- half-Heusler ScPdSb, neutral missing Sc atom, pure-element reservoirs, 24-atom supercell: LAK (remark: doubtful: it includes the strain energy of another functional's geometry) ΔE_f 3.09 eV
- Ga₂AlN₃ (space group Cm, no. 8), neutral missing N atom (site 6 of 6), pure-element reservoirs, 36-atom supercell: DFT-PBE ΔE_f 4.57 eV
- ordered Hf₀.₇₅Ti₀.₂₅O₂ (space group Fmm2, no. 42), neutral interstitial H atom, pure-element reservoirs, 24-atom supercell: MACE-MPA-0 (machine-learned potential) ΔE_f 0.40 eV
- scheelite-type strontium molybdate(VI), neutral missing Sr atom, pure-element reservoirs, 24-atom supercell: DFT-PBE ΔE_f 10.78 eV
- ordered Ta₁.₅Nb₀.₅O₅ (space group Pm, no. 6), neutral missing O atom (site 3 of 10), pure-element reservoirs, 28-atom supercell: DFT-PBEsol (remark: doubtful: it includes the strain energy of another functional's geometry) ΔE_f 6.20 eV
- InGaPAs (space group P3m1, no. 156), neutral missing In atom (next to 4 As), pure-element reservoirs, 32-atom supercell: r2SCAN+rVV10 (remark: doubtful: it includes the strain energy of another functional's geometry) ΔE_f 2.66 eV
- Sb₂Se₂Te, neutral missing Sb atom in a sheet, pure-element reservoirs, 35-atom supercell: SevenNet-l3i5 (machine-learned potential) ΔE_f 0.80 eV
- MgCdAl4O8 (space group F-43m), neutral O vacancy (next to 3 Al and 1 Mg), 28-atom cell, from the pure elements: DFT (r2SCAN) (remark: doubtful) ΔE_f 7.34 eV
- ordered Zr₀.₅Ti₀.₅N (space group R3̄m, no. 166), neutral interstitial O atom, pure-element reservoirs, 28-atom supercell: WC (remark: doubtful: it includes the strain energy of another functional's geometry) ΔE_f 0.71 eV
- Hg6SSe2Te3 (space group P3m1), neutral Se vacancy (site 1 of 2), 36-atom cell, from the pure elements: rVV10 (remark: doubtful: it includes the strain energy of another functional's geometry) ΔE_f 1.48 eV
- InGaO3 (space group Cm), neutral O vacancy (site 2 of 6), 30-atom cell, from the pure elements: PBE+D3(BJ) (remark: doubtful: it includes the strain energy of another functional's geometry) ΔE_f 2.20 eV
- Zr4Al2CN (space group P-3m1), neutral Al interstitial, 32-atom cell, from the pure elements: DFT (LDA) (remark: doubtful: it includes the strain energy of another functional's geometry) ΔE_f -0.65 eV